First-principles data

compound; symmetry; case; theory; result
D022 HfAl₃; I4/mmm; -; isotropic Eliashberg theory in r²SCAN; isotropic Migdal–Eliashberg critical temperature 0.0 K
monoclinic ZrSnO₄; P2/c; temperature: 300; DFT (r2SCAN); "largest eigenvalue of κ_lat (r2SCAN, phonon BTE, T = 300 K) 14.10 W m⁻¹ K⁻¹; Tr(κ_L)/3 of the isotopically pure material at 300 K (BTE, r2SCAN functional) 12.58 W m⁻¹ K⁻¹; four-phonon contribution to the total scattering rate of heat-carrying phonons at 300 K (BTE, r2SCAN) 2.7 %; thermal-conductivity-weighted median phonon mean free path at 300 K from r2SCAN BTE calculations 46.8 nm; r2SCAN-BTE κ_l ∥ a at 300 K 13.82 W m⁻¹ K⁻¹; κ_ph(300 K) parallel to b from the Peierls–Boltzmann equation at the r²SCAN level 10.00 W m⁻¹ K⁻¹"